Simulation summary

YBiIrO5 [P2_1/c, no. 14] / r2SCAN+rVV10 / highest magnetic moment on any atom 0.16 Bohr magnetons / saturation magnetization 0.00 T / min(E_non-FM) − EFM -5.9 meV per magnetic atom
FeZrO4 [P21/c] / r2SCAN+U / highest magnetic moment on any atom 3.30 Bohr magnetons / saturation magnetization 0.00 T / min(E_non-FM) − EFM -9 meV per magnetic atom
NiCuAuSe [Cmcm, no. 63] / r2SCAN+rVV10 / highest magnetic moment on any atom 0.70 Bohr magnetons / saturation magnetization 0.14 T / modulus of the electron spin polarization P(EF) 3 %
Cr2RuS5 [C2/c] / r2SCAN+rVV10 / highest magnetic moment on any atom 2.53 Bohr magnetons / saturation magnetization 0.00 T / modulus of the electron spin polarization P(EF) 0.00 % / min(E_non-FM) − EFM -12 meV per magnetic atom
MnScTiO5 [P2_12_12_1, no. 19] / r2SCAN+U / highest magnetic moment on any atom 3.29 Bohr magnetons / saturation magnetization 0.00 T / min(E_non-FM) − EFM -4 meV per magnetic atom
CaMoFe [P2_1/m, no. 11] / DFT-r2SCAN / highest magnetic moment on any atom 2.81 Bohr magnetons / saturation magnetization 0.00 T / modulus of the electron spin polarization P(EF) 0.00 % / min(E_non-FM) − EFM -45 meV per magnetic atom
Mg2Co6C [Fm-3m, no. 225] / DFT-r2SCAN / highest magnetic moment on any atom 1.30 Bohr magnetons / saturation magnetization 0.82 T / modulus of the electron spin polarization P(EF) 7 % / min(E_non-FM) − EFM 5 meV per magnetic atom
AgFe4F14 [Pnnm, no. 58] / r2SCAN+U / highest magnetic moment on any atom 4.09 Bohr magnetons / saturation magnetization 0.00 T / min(E_non-FM) − EFM -104 meV per magnetic atom
Cu2CoSbO5 [P-1, no. 2] / r2SCAN+U+rVV10 / highest magnetic moment on any atom 2.58 Bohr magnetons / saturation magnetization 0.12 T / modulus of the electron spin polarization P(EF) 100 %
Al2VO4 [Imma, no. 74] / DFT-r2SCAN / highest magnetic moment on any atom 2.07 Bohr magnetons / saturation magnetization 0.00 T / min(E_non-FM) − EFM -293 meV per magnetic atom
Mn2RhTe6 [P-31m, no. 162] / r2SCAN+rVV10 / highest magnetic moment on any atom 3.61 Bohr magnetons / saturation magnetization 0.00 T / modulus of the electron spin polarization P(EF) 0.00 % / min(E_non-FM) − EFM -9 meV per magnetic atom
LaCr3As3 [P6_3/mmc, no. 194] / r2SCAN+rVV10 (remark: the magnetic order is undecided) / highest magnetic moment on any atom 2.89 Bohr magnetons / saturation magnetization 0.23 T / modulus of the electron spin polarization P(EF) 45 % / min(E_non-FM) − EFM -228 meV per magnetic atom
Ni2IrO5 [Pnna, no. 52] / r2SCAN+U / highest magnetic moment on any atom 1.44 Bohr magnetons / saturation magnetization 0.20 T / modulus of the electron spin polarization P(EF) 40 %
Au2RuO6 [P2_1/m, no. 11] / DFT-r2SCAN (remark: the magnetic order is undecided) / highest magnetic moment on any atom 0.09 Bohr magnetons / saturation magnetization 0.00 T / modulus of the electron spin polarization P(EF) 35 % / min(E_non-FM) − EFM 1.2 meV per magnetic atom
NaTiVN3 [Pc] / DFT-r2SCAN / highest magnetic moment on any atom 0.60 Bohr magnetons / saturation magnetization 0.00 T / min(E_non-FM) − EFM -13 meV per magnetic atom
Ba3Fe2Sc2As2O5 [I4/mmm, no. 139] / DFT-r2SCAN / highest magnetic moment on any atom 2.99 Bohr magnetons / saturation magnetization 0.00 T / min(E_non-FM) − EFM -335 meV per magnetic atom
Sr2SnWO6 [P-62c, no. 190] / DFT-r2SCAN / highest magnetic moment on any atom 0.38 Bohr magnetons / saturation magnetization 0.00 T / min(E_non-FM) − EFM -6 meV per magnetic atom
Ti4MnInGa2 [Pmmm, no. 47] / DFT-r2SCAN / highest magnetic moment on any atom 3.58 Bohr magnetons / saturation magnetization 0.00 T / modulus of the electron spin polarization P(EF) 0.00 % / min(E_non-FM) − EFM -10.7 meV per magnetic atom
Co2Au2O5 [C2/m, no. 12] / r2SCAN+U / highest magnetic moment on any atom 0.13 Bohr magnetons / saturation magnetization 0.02 T / modulus of the electron spin polarization P(EF) 30 % / min(E_non-FM) − EFM 5 meV per magnetic atom
Na3Li2Fe3Zr4O15 [P-62m, no. 189] / DFT-r2SCAN / highest magnetic moment on any atom 3.65 Bohr magnetons / saturation magnetization 0.00 T / min(E_non-FM) − EFM -331 meV per magnetic atom
SrLa2MnO6 [P2_1/m, no. 11] / r2SCAN+U / highest magnetic moment on any atom 2.59 Bohr magnetons / saturation magnetization 0.00 T / min(E_non-FM) − EFM -32 meV per magnetic atom
Ni3IrO5 [C2/c, no. 15] / r2SCAN+U (remark: the magnetic order is undecided) / highest magnetic moment on any atom 1.69 Bohr magnetons / saturation magnetization 0.13 T / modulus of the electron spin polarization P(EF) 98 % / min(E_non-FM) − EFM -51 meV per magnetic atom
Ta4Nb2Fe7H3 [R32, no. 155] / DFT-r2SCAN / highest magnetic moment on any atom 2.73 Bohr magnetons / saturation magnetization 0.00 T / modulus of the electron spin polarization P(EF) 0.00 % / min(E_non-FM) − EFM -22 meV per magnetic atom
SrCuO3 [Pm-3m] / DFT-r2SCAN (remark: the magnetic order is undecided) / highest magnetic moment on any atom 0.12 Bohr magnetons / saturation magnetization 0.07 T / modulus of the electron spin polarization P(EF) 48 % / min(E_non-FM) − EFM 2 meV per magnetic atom